Computed values

Calculations on a Ga atom (neighbours O at 1.88, 1.89, 1.89 and 1.90 Å; nearest metal Ga at 2.96 Å; 2.02 Å from the defect) at an O vacancy holding one H (charge 0; as H on metal; the missing O was bonded to 3 Ga; nearest metals Ga at 1.7 Å, Ga at 1.8 Å, Ga at 2.0 Å, Ga at 3.2 Å and Ga at 3.5 Å) in amorphous Ga-Zn oxide (Ga:Zn = 5:1) with LAK on r2SCAN geometries (remark: not checked against measurements; a learned potential made the glass; the isotropic part lacks core polarization; this form is never the stable one in HSE06) yield an isotropic average Tr(A)/3 of the ⁶⁹Ga hyperfine tensor of 506 MHz, a ⁶⁹Ga principal HFCC (smallest in magnitude) of 485 MHz, an intermediate-magnitude ⁶⁹Ga A-tensor principal component of 486 MHz and a ⁶⁹Ga hyperfine principal value (largest in magnitude) of 547 MHz.
Calculations on a Ga atom (neighbours O at 1.84, 1.87 and 1.88 Å; nearest metal Zn at 2.80 Å; 2.07 Å from the defect) with the most spin in its sphere at an O vacancy (charge +1; the missing O was bonded to 2 Ga and 1 Zn; nearest metals Zn at 1.9 Å, Ga at 2.1 Å, Ga at 2.3 Å, Ga at 3.5 Å and Zn at 3.8 Å) in a-Ga-Zn-O (cation ratio Ga:Zn = 2:1) with LAK on r2SCAN geometries (remark: not checked against measurements; a learned potential made the glass; the isotropic part lacks core polarization; this form is never the stable one in HSE06) yield an isotropic average Tr(A)/3 of the ⁶⁹Ga hyperfine tensor of 1524 MHz, a ⁶⁹Ga principal HFCC (smallest in magnitude) of 1452 MHz, an intermediate-magnitude ⁶⁹Ga A-tensor principal component of 1453 MHz and a ⁶⁹Ga hyperfine principal value (largest in magnitude) of 1666 MHz.